ordered Cd0.375Hg0.625S0.75Se0.25 [P3m1, No. 156]; PBEsol; Hill-averaged shear modulus GH 15.79 GPa; Hill Young's modulus EH 43.41 GPa; single-crystal elastic constant C11 80.60 GPa; single-crystal elastic constant C12 50.88 GPa; single-crystal elastic constant C13 41.77 GPa; single-crystal elastic constant C33 91.45 GPa
Sr2PbS3 [P-3m1]; PET-MAD-S 1.6 (machine-learned potential); Hill-averaged shear modulus GH 33.28 GPa; Hill Young's modulus EH 82.61 GPa; single-crystal elastic constant C11 94.90 GPa; single-crystal elastic constant C12 28.43 GPa; single-crystal elastic constant C13 36.77 GPa; single-crystal elastic constant C33 85.16 GPa